First-principles data

Hf1 Ir6 Si4 in P-6m2, neutral Hf_{Ir} center (12-fold site), 33-atom cell
functional: r2SCAN-L
density of states within about 0.4 eV of the Fermi energy: 0.412 states/eV per atom

Na3CrO4 in I-42m
functional: r²SCAN
maximum local spin moment: 0.825 μ_B

Mo1 Ti5 (1 1 0) surface in P-1, 10.5 Å film
functional: r²SCAN
work function: 3.86 eV

CrPO4F in C2/c, Cl substituting for O (site 1 of 2), 1 in 16
functional: GGA-PBEsol
density of states within about 0.4 eV of the Fermi energy: 0.361 states/eV per atom
spin polarisation in the vicinity of the Fermi level: 100 %
total spin moment ms of the cell: 9 μ_B
maximum local spin moment: 1.964 μ_B

Fe2 Nb1 V1 (1 1 0) surface in P4/mmm, 7.9 Å film
functional: GGA-PBEsol
remark: doubtful
density of states within about 0.2 eV of the Fermi energy: 1.147 states/eV per atom
spin polarisation in the vicinity of the Fermi level: -24.86 %
maximum local spin moment: 1.115 μ_B

Mo1 Ni1 Ru1 (0 1 0) surface in P2_1/m, 10.6 Å film
functional: HSE
remark: doubtful: it includes the strain energy of another functional's geometry
surface formation energy: 2.72 J m-2

Cu4 Ir1 Ni1 (1 1 0) surface in P4/mmm, 9.2 Å film
functional: HSE
remark: doubtful: it includes the strain energy of another functional's geometry
surface formation energy: 1.92 J m-2

Gd1 S2 (0 0 1) surface in P2_1/c, 15.5 Å film
functional: HISS
theoretical energy gap: 1.93 eV

Cl2 H8 Mn1 N4 in C2/m, C_{N} center, 1 in 12
functional: SCAN+rVV10
remark: doubtful: it includes the strain energy of another functional's geometry
ΔE_sub: 0.81 eV

Ge2 Mn3 Si1 Zr3 in P-62m
functional: MACE-MPA-0 (machine-learned potential)
atomic volume: 16.2 Å³/atom

C4 In3 S4 Sc5 in Cm
functional: PET-OMat-S (machine-learned potential)
Hill-averaged shear modulus GH: 68.37 GPa
Hill Young's modulus EH: 171.1 GPa
highest Γ-point phonon frequency of the simulation cell: 579.5 cm⁻¹
mixing enthalpy with respect to R-3m Sc2CS and R-3m In2CS: 21.24 meV per atom
ν (Hill average): 0.251
aggregate compressional wave velocity VP: 6.530 km/s

TaNi2Al2Ge in I4/mmm
functional: HSE
E_f: -0.47 eV atom⁻¹